Computed values

Compound	Symmetry	Theory	E$_{form}$ [eV per atom]
AgCdSeF	Pmma	r²SCAN	-0.96
sodium zinc gallium telluride NaZn$_{2}$GaTe$_{4}$	I$\bar{4}$2m, No. 121	r²SCAN	-0.60